Computed values

Hf2TiMo9 (space group Immm) was studied in r²SCAN, where its Hf–neighbour distance averaged over the 14 closest atoms equals 2.967 angstrom.